amorphous InGaO_x (In/Ga = 1/5), O atom (bonded to 1 In and 2 Ga; 2.90 Å from the defect) at an O vacancy holding one H (charge -1; as H on metal; the missing O was bonded to 1 In and 2 Ga; nearest metals Ga at 1.4 Å, Ga at 1.6 Å, In at 2.4 Å, Ga at 2.8 Å and Ga at 3.4 Å) / HSE06 on r2SCAN geometries (remark: such values missed their lab check; a learned potential made the glass; metals trap two of the electrons, and in HSE06 such forms are almost never as stable as charge +1) / C_Q (e²qQ/h) of ¹⁷O 6.17 MHz